Simulation summary

Within r²SCAN on r²SCAN+rVV10 geometries, a surface Ir atom (bonded to 9 Ir, and to O of the adsorbate; 0.1 Å above the adsorbate-free surface's top heavy atom) beside reacted MoOCl4 (split into Cl3MoO (on Ir) and Cl (on Ir)) on bare Ir(111) surface (adsorption density 0.98 nm⁻²) (remark: other products may be lower) is found to have a Bader charge on Ir in the ground state of 0.14 e and a Bader charge of Ir with the core hole (hole charge included) of -0.02 e.